| compound | system | theory | remark | result |
|---|---|---|---|---|
| bare C54-TiSi2(001) | surface Ti atom (bonded to 8 Si, and to Cl of the adsorbate; level with the adsorbate-free surface's top heavy atom; one of 3 alike) beside reacted SiMeCl3 (split into CH3Cl2Si (on Si and Ti) and Cl (on Ti)), coverage 0.64 per nm² | PBEsol ΔSCF on r2SCAN+rVV10 geometries | its lab check passed, but had no case like this; the thin slab distorts; the surface is metastable, as it has a lower form; its calibration, in a metal, may not carry over; other products may be lower | Ti 2p3/2 BE (vs. E_F, one-point calibration to experiment) 453.90 eV |
| clean (0001) surface of titanium | surface Ti atom (bonded to 9 Ti, and to 2 O and 3 C of the adsorbate; level with the adsorbate-free surface's top heavy atom) beside reacted Mo(CO)6 (split into C4MoO4 (on Ti), C (on Ti), O (on Ti) and CO (on Ti)), surface coverage 0.84 nm⁻² | PBEsol ΔSCF on r2SCAN+rVV10 geometries | its lab check passed, but had no case like this; other products may be lower | Ti 2p3/2 BE (vs. E_F, one-point calibration to experiment) 453.79 eV; ΔBE(Ti 2p3/2) vs. the substrate peak 0.06 eV |
| clean TiN(100) | surface Ti atom (bonded to 5 N, and to N of the adsorbate; 0.2 Å above the adsorbate-free surface's top heavy atom) beside the adsorbed product of the step Zr(NMe2)4 → Zr(NMe2)3* + NMe2*, surface coverage 0.86 nm⁻² | PBEsol ΔSCF on r2SCAN+rVV10 geometries | its lab check passed, but had no case like this; the program warned about the relaxation's electronic state; its calibration, in a metal, may not carry over; the product may have lower forms | Ti 2p3/2 BE (vs. E_F, one-point calibration to experiment) 455.16 eV |
| hydroxylated anatase TiO2(001) at a terminal OH coverage of 4.7 nm⁻² | Ti atom (in I3Ti; bonded to 3 I, and to 2 O of the surface) of the adsorbed product of the step O-H* + TiI4 → O-TiI3* + HI, surface coverage 0.78 nm⁻² | HSE06 ΔSCF on r2SCAN+rVV10 geometries | its lab check passed, but had no case like this; the real surface's full reconstruction is left out; its calibration, in a metal, may not carry over; the product may have lower forms; less sure for a transition metal in a compound | E_B(Ti 2p3/2) (adsorbate-free surface E_vac = 0, calibrated to one experimental line) 462.38 eV |